Simulation summary

DFT-PBEsol run on Ti2N2O in Cmc21, no. 36 finished: volume = 16.3 Å³/atom